DFT results

When CrPd₂Au (space group P4/mmm) is calculated with HSE06 (remark: doubtful: the run may have ended in a false, metastable or unconverged electronic or spin state), the DOS near E_F (about ±0.4 eV) is 0.514 states/eV per atom, the spin polarisation of the electronic states near the Fermi level is 48.27 % and the highest spin moment of any atom is 3.864 μB.
We ran r²SCAN on Pb on the Ge site (site 2 of 2) in ordered Sr₀.₅Ca₀.₅RhGe (space group P4mm) (12.5% Pb doping) and found that its DOS near E_F (about ±0.4 eV) is 0.581 states/eV per atom.
When V₅RuSi₂ (space group P4̄m2) is calculated with HISS, the DOS near E_F (about ±0.4 eV) is 0.353 states/eV per atom.
We ran r²SCAN+D3(BJ) on a neutral vacant Ag site (14-fold site) in Sc₅Ag₄Al (space group P4/mmm) (40-atom supercell) and found that its DOS near E_F (about ±0.4 eV) is 0.810 states/eV per atom.
When a neutral vacant Zn site (site 1 of 2) in ordered Hf₀.₅Ti₀.₅IrCoZn (space group P4̄m2) (32-atom supercell) is calculated with PBEsol (remark: doubtful: the average over energy may be far from the value at the Fermi level itself, and can even change the other way), the DOS near E_F (about ±0.4 eV) is 0.475 states/eV per atom.
When a neutral vacant Mo site (site 1 of 2) in TiMo₂Se₆ (space group P3m1) (36-atom supercell) is calculated with GFN1-xTB (tight binding) (remark: doubtful: it relaxed to a cell whose proportions differ from the given one's by over 8%), the DOS near E_F (about ±0.4 eV) is 0.709 states/eV per atom.
We ran vdW-DF-C09 on Ti₅Se₄ (space group I4/m) and found that its DOS near E_F (about ±0.4 eV) is 0.784 states/eV per atom.
When Ca3Mg2Ag (space group C2/m) is calculated with optB88-vdW, the DOS near E_F (about ±0.4 eV) is 0.742 states/eV per atom.
When Ba₂Sr₃Al₅Sn (space group P6̄m2) is calculated with r²SCAN+SOC, the DOS near E_F (about ±0.4 eV) is 0.327 states/eV per atom.
When P on the O site in pyrite iridium oxide (1-in-16 replacement) is calculated with r²SCAN, the DOS near E_F (about ±0.4 eV) is 0.587 states/eV per atom.
We ran HSE06 on As on the N site in VTi₃C₃N (space group R3m) (1-in-4 replacement) and found that its DOS near E_F (about ±0.4 eV) is 0.214 states/eV per atom.
We ran HSE06 on Pb substituting for Ge (site 2 of 3) in LaYRh2Ge4 (space group C2/m) (1 in 16) and found that its DOS near E_F (about ±0.4 eV) is 0.294 states/eV per atom.
When a neutral Mo antisite on the Ta site in Ta₂MoN₃ (space group P6̄m2) (24-atom supercell) is calculated with LDA, the DOS near E_F (about ±0.4 eV) is 0.366 states/eV per atom.
We ran r²SCAN+SOC on a neutral Mo antisite on the Si site in MoRu₂Si (space group P4/mmm) (32-atom supercell) and found that its DOS near E_F (about ±0.4 eV) is 0.542 states/eV per atom.
When a neutral Pt antisite on the Cu site in PtPd₄Cu₄ (space group I4/mmm) (27-atom supercell) is calculated with HSE06, the DOS near E_F (about ±0.4 eV) is 0.487 states/eV per atom.
When As substituting for P in Nb5B2P (space group Fmmm) (1 in 4) is calculated with HSE06, the DOS near E_F (about ±0.4 eV) is 0.208 states/eV per atom.